Calculated properties

Task: estimate the r2SCAN result for TaPt2 in Cmcm.
Answer: nearest neighbours (Ta–Pt) 2.72 Å

Task: estimate the r2SCAN result for Cs2RbPaF8 in I-4m2.
Answer: nearest neighbours (Pa–F) 2.22 Å, nearest neighbours (Rb–F) 2.92 Å and nearest neighbours (Cs–F) 2.96 Å

Task: estimate the r²SCAN+rVV10 result for SnBaSeS in P63mc, hexagonal.
Answer: nearest neighbours (Sn–S) 2.47 Å, nearest neighbours (Sn–Se) 2.95 Å and nearest neighbours (Ba–S) 3.04 Å

Q: What does r²SCAN+rVV10 give for C14H9F3N4O in P-1, triclinic?
A: The nearest neighbours (C–C) is 1.36 Å.

Q: What does r2SCAN give for Au2RuLa8 in C2/m, monoclinic?
A: The nearest neighbours (La–Ru) is 2.70 Å, the nearest neighbours (La–Au) is 3.12 Å and the nearest neighbours (La–La) is 3.41 Å.

Task: estimate the r2SCAN result for Am2Pd2Zn in Immm.
Answer: nearest neighbours (Pd–Zn) 2.60 Å and nearest neighbours (Am–Pd) 3.06 Å

Q: What does r²SCAN+rVV10 give for KH2SeI in Pmma?
A: The nearest neighbours (H–Se) is 1.48 Å, the nearest neighbours (H–I) is 2.80 Å and the nearest neighbours (K–Se) is 3.41 Å.

Task: estimate the r2SCAN result for Ir3RhGe4 in Pm, monoclinic.
Answer: nearest neighbours (Ir–Ge) 2.48 Å and nearest neighbours (Rh–Ge) 2.48 Å